DFT results

| Crystal | Symmetry | System | Functional | Remark | E_surf [J/m²] |
|---|---|---|---|---|---|
| Mg2Pb3S3Se2(11-20) surface | R-3m | film 4.0 angstroms in thickness | AM05 | doubtful: it includes the strain energy of another functional's geometry | 0.3 |
| Na2Li2CaBi2 | R-3m | (11-20) surface, 12.3 Å film | r²SCAN | - | 0.5 |
| AgAl4Ge2Y(11-20) surface | R-3m | film 8.4 angstroms in thickness | HSE | doubtful: it includes the strain energy of another functional's geometry | 1.1 |
| CrRu3(100) surface | Imm2 | film 6.7 angstroms in thickness | r2SCAN+rVV10 | doubtful: it includes the strain energy of another functional's geometry | 3.2 |
| C2MoSc(11-20) surface | P63/mmc | film 4.7 angstroms in thickness | GGA-PBEsol | - | 2.9 |
| RaMnSbF | P4/nmm | (101) surface, 8.2 Å film | HSE | not the ground state; doubtful: it includes the strain energy of another functional's geometry | 0.7 |
| CuNiSn6(10-10) surface | R-3 | film 8.9 angstroms in thickness | DFT-LDA | doubtful: it includes the strain energy of another functional's geometry | 0.7 |
| WMoPt4 | P4/mmm | (110) surface, 7.8 Å film | HISS+SOC | doubtful: it includes the strain energy of another functional's geometry | 2.8 |
| Fe4Pt(110) surface | I4/m | film 9.2 angstroms in thickness | MACE-MPA-0 (machine-learned potential) | - | 2.4 |
| AuMg4Pd5(110) surface | P4/mmm | film 9.1 angstroms in thickness | GGA-PBEsol | - | 1.2 |
| GeMoSi(100) surface | P4/nmm | film 6.8 angstroms in thickness | HSE | doubtful: it includes the strain energy of another functional's geometry | 2.2 |
| SiTe4Tl2Zn(100) surface | I-42m | film 16.7 angstroms in thickness | r2SCAN+SOC | doubtful: it includes the strain energy of another functional's geometry | 0.2 |
| LuPtSn(10-10) surface | P-62m | film 19.1 angstroms in thickness | r²SCAN | - | 1.4 |
| Ba2N3P(110) surface | Cmcm | film 5.5 angstroms in thickness | vdW-DF-cx | doubtful: it includes the strain energy of another functional's geometry | 1.0 |
| NiRhTaZn(100) surface | I-4m2 | film 3.9 angstroms in thickness | PET-OMat-S (machine-learned potential) | - | 2.0 |
| RuSeSn(010) surface | P21/c | film 9.4 angstroms in thickness | GGA-PBEsol | - | 0.9 |
| AlCo2U2(100) surface | P4/mbm | film 10.5 angstroms in thickness | GAM | doubtful: it includes the strain energy of another functional's geometry | 1.9 |
| B3Nb2(001) surface | Cmcm | film 7.8 angstroms in thickness | HSE12s | doubtful: it includes the strain energy of another functional's geometry | 3.4 |
| NbTi2SiC4 | P3m1 | (11-20) surface, 8.1 Å film | PET-OMAD-S (machine-learned potential) | - | 1.9 |
| delafossite CuO2Sc(11-20) surface | R-3m | film 6.4 angstroms in thickness | PET-OMAD-S+D3(BJ) (machine-learned potential) | - | 1.4 |
| HfRuSi(010) surface | Pnma | film 4.0 angstroms in thickness | PET-OMAD-S (machine-learned potential) | - | 2.4 |
| Ba4BiI5 | Immm | (100) surface, 7.7 Å film | MACE-MPA-0 (machine-learned potential) | - | 0.3 |
| θ-TaN | P-6m2 | (11-20) surface, 5.9 Å film | r²SCAN | - | 3.4 |
| As2B2GaSb(100) surface | Imm2 | film 3.5 angstroms in thickness | r2SCAN+SOC | doubtful: it includes the strain energy of another functional's geometry | 0.6 |